{"compound": "Na4Cl3F", "space_group": "No. 221", "method": "r2SCAN", "remark": "doubtful: it includes the strain energy of another functional's geometry", "mixing energy relative to NaF and NaCl in the Fm-3m structure [meV per atom]": 90.44}